Within HSE06 ΔSCF on r2SCAN geometries, an In atom (with a share of the trapped electrons; neighbours O at 2.18, 2.19, 2.33, 2.35 and 2.49 Å; nearest metal In at 2.94 Å; 5.32 Å from the defect) at interstitial H (charge -1; as a hydroxyl; nearest metals Zn at 2.3 Å, Ga at 2.4 Å, Zn at 2.6 Å, Ga at 2.7 Å and Zn at 2.7 Å) in am-InGaZnO<sub>4</sub> (remark: not checked against measurements; a learned potential made the glass; the structure isn't a minimum in HSE06; it may ionize in a larger cell; metals trap two of the electrons, and in HSE06 such forms are almost never as stable as charge +1; includes a lasting rearrangement of the glass; without the cell's charged background, about 0.2 eV higher per unit of positive charge) is found to have an In 3d core-level binding energy shift relative to the In average in the defect-free film of -0.62 eV.